With DFT-r2SCAN, we obtain for SnPbSeTe (space group I-4m2) (remark: doubtful: it includes the strain energy of another functional's geometry) a ΔHf of -0.43 eV per atom.

With PET-MAD-S 1.6 (machine-learned potential), we obtain for SnPb5S2Se4 (space group C2/m) a ΔHf of -0.64 eV per atom.

With DFT-PBEsol, we obtain for Sc2AuIn3 (space group P3m1, trigonal) a ΔHf of -0.50 eV per atom.

With RPA@r2SCAN, we obtain for MoSe2 (space group P-3m1) (remark: doubtful: it includes the strain energy of another functional's geometry) a ΔHf of -0.49 eV per atom. Measurements on MoSe2 (P63/mmc) find a formation enthalpy of -234.4 kJ/mol (298 K, fluorine combustion calorimetry).

With PET-MAD-S 1.6 (machine-learned potential), we obtain for AgIn (space group Pm-3m) a ΔHf of 0.06 eV per atom.

With PET-OMat-S (machine-learned potential), we obtain for Mg2Au2Ga (space group Immm) a ΔHf of -0.44 eV per atom.

Calculations on Cs2CaMgAg2S4 (space group C222) with DFT-PBEsol yield a ΔHf of -1.11 eV per atom.

With DFT-PBEsol, we obtain for ordered Sn1.5Ge3.5C3 (space group R3m, rhombohedral) a ΔHf of 0.56 eV per atom.

With DFT-PBEsol, we obtain for AgSnSb (space group F-43m, cubic) a ΔHf of 0.03 eV per atom.

Calculations on In2Ga3As4Sb (space group I-4m2) with DFT-r2SCAN yield a ΔHf of -0.34 eV per atom.

Calculations on MgLi2SiS2Se2 (space group C2, monoclinic) with MS0 yield a ΔHf of -1.19 eV per atom.

Calculations on Mo2IrAg2Pt3 (space group Pmm2, orthorhombic) with DFT-r2SCAN yield a ΔHf of 0.04 eV per atom.

With MS1, we obtain for FeCoPt (space group Pnma, orthorhombic) (remark: doubtful: it includes the strain energy of another functional's geometry) a ΔHf of -0.17 eV per atom.

With PET-OMat-S (machine-learned potential), we obtain for CaCuFeGe2 (space group I-4m2, tetragonal) (remark: not the ground state) a ΔHf of -0.32 eV per atom.

With r2SCAN+rVV10, we obtain for Ti2PtS6 (space group P-3m1) (remark: doubtful: it includes the strain energy of another functional's geometry) a ΔHf of -1.21 eV per atom.

With r2SCAN+rVV10, we obtain for TaCuAl (space group Imma) a ΔHf of -0.32 eV per atom.